Calculated properties

LAK on r2SCAN geometries run on amorphous InGaZnO_x (In/Ga/Zn molar ratio 5/1/3), O atom (bonded to 2 In and 2 Zn; 3.07 Å from the defect) at an O vacancy holding one H (charge +1; as H on metal; the missing O was bonded to 3 In and 1 Zn; nearest metals Zn at 1.9 Å, In at 2.1 Å, In at 2.2 Å, In at 2.8 Å and Zn at 3.0 Å) (remark: such values missed their lab check; a learned potential made the glass) finished: ¹⁷O quadrupolar coupling constant C_Q = 1.74 MHz
RPBE//r2SCAN+rVV10 run on amorphous Ta2O5 with a surface OH density of 4.7 nm⁻², etch step *Ta + *OH + HF(g) → *Ta-F + H2O(g) (HF turning OH into H2O), site Ta initially bonded to O at 1.90, 1.90, 1.90, 2.04, 2.09 and 2.10 Å, 1.27 nm² cell (remark: not checked against measurements; a better way to the gas may need less; a higher saddle may lie on the way; one patch of a glass that a learned potential made; other bonds change too; the saddle covers only a later part of the step; the surface is metastable, as it has a lower form) finished: ΔE_overall (maximum of later-state minus earlier-state energy, incl. desorption) = 1.06 eV
PBEsol on HSE06 geometries run on monoclinic HfO2 (space group P21/c), S on O's site next to Ta on Hf's site, charge 0, spin 1/2, on the O site with 3 Hf at a mean 2.08 Å, about C1 symmetry, nucleus: Ta with 6 O at 2.08 to 2.21 Å and 1 S at 2.32 Å, part of the defect and with the most spin (remark: transition-metal guests' couplings missed their lab check; the orbital term is left out, and may be large; the isotropic part lacks core polarization) finished: tantalum-181 axial hyperfine constant (A∥ − a)/2 = -48.1 MHz
r²SCAN run on amorphous InGaZnO_x (In/Ga/Zn molar ratio 3/2/1), Ga atom (bonded to 4 O; 3.53 Å from the defect) at an O vacancy (charge +2; the missing O was bonded to 1 In, 2 Ga and 1 Zn; nearest metals In at 2.3 Å, Ga at 2.3 Å, Ga at 2.4 Å, Zn at 2.9 Å and Ga at 3.0 Å) (remark: not checked against measurements; a learned potential made the glass; without the cell's charged background, about 0.2 eV higher per unit of positive charge; with the core hole its sign may differ) finished: initial-state ΔBE(Ga 1s) vs. the Ga mean in the defect-free film = 0.04 eV, defect-induced initial-state shift in the Ga 1s binding energy of the same atom = 0.12 eV
HSE06-D3(BJ)//r2SCAN+rVV10 run on fluorinated (-111) facet of m-ZrO2 carrying 18.0 F per square nanometre, reaction Zr(CF3COO)3* + F* + CF3COOH(g) → Zr(CF3COO)4* + HF(g) at a top Zr atom (originally bonded to 6 F; already out on the surface, 6.4 Å from its lattice site), on a reconstructed surface, cell area 1.33 nm² (remark: not checked against measurements; crowded by its periodic images; includes a rearrangement of the surface; the surface has many rebuilt forms, and lower ones may exist; the surface is metastable, as it has a lower form) finished: ΔE_uptake of the ligand = -0.33 eV
rev-vdW-DF2 run on SiO2(101) (α-cristobalite, 4.9 single silanols/nm²), band of the antisymmetric C-H stretch of CH3 bonded to N (the lower in wavenumber of 2 such; 3 modes per cell) at the reacting site after the step Zn-O-H* + Hf(NMe2)4 → Zn-O-Hf(NMe2)3* + HNMe2 (earlier: ZnMe2 binds at O-H and loses Me as CH4, then H2O replaces the grafted group's Me with OH, releasing CH4), 1.6 nm² supercell (remark: not checked against measurements; the product may have lower forms) finished: IIR per cell (E ⊥ surface) = 16 km/mol
PW6B95-D3(BJ)//ωB97X-D3(BJ) run on homogeneous gas reaction in which SiH2ClCH3 and BH3 swap ligands to yield SiH3Cl and BH2CH3 (remark: not checked against measurements) finished: enthalpy barrier at 298 K with respect to the free reactants on the singlet potential energy surface = 39.9 kJ mol⁻¹
transition-state theory on PBEsol with r2SCAN+rVV10's prefactor run on single Co adatom on one layer of pseudomorphic Cu on Ir(111) (remark: not checked against measurements; the added element's arrangement is assumed; only a scale, as the barrier is under 3 kT) finished: jump rate per path along the easiest diffusion direction at 250 °C = 2.3e+11 s⁻¹, jump rate per path along the easiest diffusion direction at 400 °C = 3.9e+11 s⁻¹